Calculated properties

* Cs2RbKV2O7 [C2/m]: r2SCAN electron effective mass m_n* (density of states) 3.6 mₑ, effective density of states in the conduction band at 300 K 1.7e+20 cm^-3, CB1–CB2 separation 0.10 eV, m_h 12 mₑ, hole density-of-states effective mass 14 mₑ, 300 K effective density of valence-band states N_V 1.3e+21 cm^-3
* LaMnB4 [Pbam]: r2SCAN orbital-resolved DOS at E_F for La 5d (eV⁻¹ per La atom) 0.28, orbital-resolved DOS at E_F for La 4f (eV⁻¹ per La atom) 0.058, orbital-resolved DOS at E_F for Mn 3d (eV⁻¹ per Mn atom) 0.65, orbital-resolved DOS at E_F for B 2p (eV⁻¹ per B atom) 0.10
* BiBO3 [R-3c]: r2SCAN average net Bader charge per Bi atom 2.08 e, average net Bader charge per B atom 2.40 e, average net Bader charge per O atom -1.50 e
* Ba6GaGe2 [Immm]: r2SCAN average volume per atom 42.1 Å³/atom
* LaMgIn6 [P4/mmm]: r2SCAN interband ε_2 averaged over 800–2500 nm 71
* C10H6Br4Cl2HgN2 [P-4b2]: r²SCAN+rVV10 shifted to the HSE06 gap direct absorption onset at α = 1 μm⁻¹ 4.39 eV, calculated absorption onset relative to the band gap 0.22 eV, direct absorption onset at α = 10 μm⁻¹ 4.85 eV, direct-transition absorption coefficient α(589 nm) 0.00 per μm, ideal PCE at 0.5 μm absorber thickness (direct transitions only) 0.0 %
* K5Te3 [I4/m]: r²SCAN+rVV10 energy separation between the two highest valence bands 0.00 eV
* Mg2Al2Se5 [P-3m1]: r²SCAN+rVV10 electron effective mass in the ab plane 0.18 mₑ, electron m* (∥ c) 0.40 mₑ
* KRu2O6 [P-31m]: HSE06 calculated band gap E_g 0.36 eV
* Li4Np3TiS8 [R-3m]: r2SCAN magnetisation μ_0M 0.47 T, spin polarization ratio at the Fermi level 100 %
* Ra2UZrO6 [Fm-3m]: r²SCAN+U shifted to the HSE06 gap direct-transition absorption coefficient α(589 nm) 0.00 per μm, ideal PCE at 0.5 μm absorber thickness (direct transitions only) 15.0 %
* Ba2CoRuO6 [C2/m]: r²SCAN+U effective hole mass parallel to b 2.5 mₑ, hole effective mass along [001] 12 mₑ
* Y2Pd2Si [C2/c]: r2SCAN n(Y 4d) per atom summed over filled states 2.0, occupied Y 4d band center relative to the Fermi level -2.44 eV, n(Pd 4d) per atom summed over filled states 9.3, occupied Pd 4d band center relative to the Fermi level -3.62 eV, n(Si 3p) per atom summed over filled states 3.2, occupied Si 3p band center relative to the Fermi level -2.87 eV
* K3Np2VSe6 [C2/m]: r²SCAN+rVV10 average volume per atom 27.9 Å³/atom
* CuSbOS [P4/nmm]: r²SCAN shifted to the HSE06 gap static refractive index n(0) 3.35, electronic contribution to the dielectric constant 11.2, refractive index at 589 nm 4.32, optical birefringence (λ → ∞) 0.156, birefringence (λ = 589 nm) 0.022, direct absorption onset at α = 1 μm⁻¹ 1.54 eV
* Ti2ReZn [P4/mmm]: r2SCAN orbital-resolved DOS at E_F for Ti 3d (eV⁻¹ per Ti atom) 0.86, orbital-resolved DOS at E_F for Re 5d (eV⁻¹ per Re atom) 0.19, orbital-resolved DOS at E_F for Zn 3d (eV⁻¹ per Zn atom) 0.021